First-principles data

Calculations on Rb₂VO₃ (space group Cmcm, #63) with HSE06 yield an energy of formation of -2.20 eV/atom.
With r2SCAN, we obtain for kotulskite (palladium monotelluride) (space group P6₃/mmc, #194) an energy of formation of -0.35 eV/atom. Experimentally, it has a formation enthalpy of -37.7 kJ/mol (kotulskite, 298.15 K).
With r2SCAN+rVV10, we obtain for the CsCu₂P(101) surface (space group I4₁/amd, #141) (remark: may be polar) a surface energy of 0.49 J/m2.
With r2SCAN with spin-orbit coupling in second variation, we obtain for Fe7Co2 (space group P-3m1) an orbital moment of the most magnetic atom in r2SCAN of 0.042 μB.
Calculations on Mg₆SeS₅ (space group C2/m, #12) with derived from diffusion Monte Carlo on cohesion (with LDA's fixed nodes) and from the RPA on formation and cohesion (on r2SCAN's orbitals) yield a shortfall of the RPA's cohesive energy of 0.17 eV per atom.
Calculations on Zn₂V₄O₉ (space group C2/c, #15) with r2SCAN+U yield a shear modulus of 50 GPa and a Young's modulus of 130 GPa.
Calculations on Fe₃B₂ (space group P4/mbm, #127) with PBEsol yield a net moment of 1.02 μB/atom.
Calculations on Ag₂SnF₇ (space group C2/c, #15) with r2SCAN+rVV10 yield an energy of formation of -2.00 eV/atom.
With r2SCAN, we obtain for the ZrTiC(021) surface (space group Pmmn, #59) a work function of 3.25 eV.
Calculations on Ti₂Al (space group P6₃/mmc, #194) with r2SCAN yield a shear modulus of 76 GPa and a Young's modulus of 188 GPa.
With r2SCAN, we obtain for Ag₃Sb (space group Pmmn, #59) a bulk modulus of 84 GPa.
With r2SCAN, we obtain for AgTiF₆ (space group P1̄, #2) a largest atomic moment of 0.61 μB, a magnetisation of 0.00 T and a lead of parallel spins over the best other order of -5 meV per magnetic atom.
Calculations on HgGa₂O₄ (space group Fd3̄m, #227) with r2SCAN yield a net moment of 0.00 μB/atom.
Calculations on ThMoSi₂ (space group Cmcm, #63) with r2SCAN yield an energy of formation of -0.53 eV/atom.
Calculations on Fe₂CuSn₂ (space group Pmma, #51) with r2SCAN yield a largest atomic moment of 2.59 μB, a magnetisation of 0.00 T, a size of the spin polarisation at Fermi level of 0.00 % and a lead of parallel spins over the best other order of -17 meV per magnetic atom.
Calculations on the NaCl-type gallium(III) nitride(331) surface with r2SCAN yield a surface energy of 1.24 J/m2.